Compound; Space group; System; Method; Result
orthorhombic LiMgInO3; Imm2, no. 44; -; DFT-r2SCAN; total magnetic moment per atom 0.00 Bohr magnetons per atom
triclinic YWN2; P-1, no. 2; carriers: electrons; DFT-HSE06; min[E_CB2(k) − E_CB1(k)] for k near the CBM (HSE06, up to 5 eV) 0.08 eV
orthorhombic MgHg2Te3; Imm2, no. 44; -; DFT-HSE06; "calculated smallest valence-to-conduction band separation at the same k-point 1.00 eV; calculated band gap in the presence of spin-orbit coupling 0.72 eV"
cubic Ca6VO8; Fm-3m, no. 225; -; r2SCAN+U; calculated smallest valence-to-conduction band separation at the same k-point 1.16 eV
LiNb2O5; Cmcm; -; DFT-HSE06; total magnetic moment per atom 0.00 Bohr magnetons per atom
rhombohedral CdAlSbTe; R3m, no. 160; -; a thermal average over PBEsol's bands (fitted to HSE06's, with spin-orbit coupling); hole transport effective mass m*σ from HSE06 bands 0.362 m₀
tetragonal In4PbBi3; I4/mcm, no. 140; -; DFT-r2SCAN; "spin polarization P of the electric current (P < 0 for minority spin) 0.00 %; lowest plasma frequency ωp along any direction 2.38 eV; ωp (maximum over directions) 4.38 eV; ρλ figure of merit 23.1 10⁻¹⁶ Ω m²; (ρλ)_min (best transport axis) 17.9 10⁻¹⁶ Ω m²; resistivity × electron MFP, worst axis 54.2 10⁻¹⁶ Ω m²"
orthorhombic Cu3VSe2S2; Cmm2, no. 35; -; DFT-HSE06; "valence band complexity factor Nv*K* from HSE06 0.9; mh* in the lightest direction (HSE06) 0.64 m₀; largest principal hole effective mass (HSE06) 0.81 m₀; minimum same-k energy spacing between the topmost valence band and the next near the valence band maximum in HSE06 0.07 eV; assured hole Fermi surface complexity factor (HSE06) 0.9; assured DOS mass md* for holes from HSE06 0.69 m₀"
orthorhombic Ga2GeO5; Pnnm, no. 58; -; DFT-r2SCAN; "lattice thermal conductivity along the a axis at room temperature from the Boltzmann transport equation with r2SCAN 2.51 W/m-K; phonon thermal conductivity along b at room temperature from r²SCAN Boltzmann transport calculations 3.41 W/m-K; lattice thermal conductivity along the c axis at room temperature (BTE, r2SCAN) 3.64 W/m-K; cutoff MFP giving half of the total lattice thermal conductivity at room temperature by the BTE with the r2SCAN meta-GGA 12.3 nm; mean κ_lat at room temperature with no phonon–isotope scattering (r2SCAN phonon BTE) 3.23 W/m-K; four-phonon scattering fraction for heat-carrying modes at room temperature from the Boltzmann transport equation with r2SCAN 18.0 %"
Rh3S8; R-3; -; anisotropic Eliashberg theory in r2SCAN; superconducting transition temperature from anisotropic Eliashberg theory in r2SCAN, including any correction for spin-orbit coupling 0.6 K
tetragonal La2C; P4/mmm, no. 123; spin-paired calculation; rev-vdW-DF2; ΔEf 0.03 eV per atom
MgCu2Ga3; Immm; -; DFT-r2SCAN; total magnetic moment per atom 0.00 Bohr magnetons per atom
tetragonal YIr3P; I4mm, no. 107; -; DFT-r2SCAN; "crystallographic density Dx 13.96 g/cm3; E_hull (compound itself excluded from the hull) -4 meV atom⁻¹; E_coh 6.66 eV per atom; electronic density of states at the Fermi level N(EF) 0.51 per eV per atom"
GdMoO4Cl; C2/m; -; r2SCAN+U; "crystallographic density Dx 4.70 g/cm3; E_hull (compound itself excluded from the hull) -27 meV atom⁻¹"
orthorhombic BaSI; Immm, no. 71; -; r2SCAN+rVV10; cell volume per atom 38.6 Å3/atom
beta-Li2TiO3; C2/c, no. 15; -; DFT-r2SCAN; phonon thermal conductivity κph in the direction where it is highest, from the Boltzmann equation with r2SCAN at room temperature 3.48 W/m-K